DFT results

- Cu₂PSe₃ (P2₁/c, No. 14): r²SCAN+rVV10 (remark: with most of the surface rearranged) ⟨γ⟩_Wulff 0.27 J/m², Wulff area fraction of the main facet family 30 %, degree of flatness of the equilibrium particle shape 1.14, elongation of the Wulff shape 1.33, sphericity of the Wulff shape 0.87, formation energy at a particle size of 5 nm -0.022 eV/atom